Calculated properties

Formula, Space group, Case, Functional, Substitution energy E_sub [eV]
Ga3AsSb2, I-4m2, "Se substituting for As, 1 in 5", PBEsol, 0.05
CaF2-type CoSi₂, -, "point defect Cu_Co, on 1 of 8 sublattice sites", MACE-MPA-0 (machine-learned potential), 2.06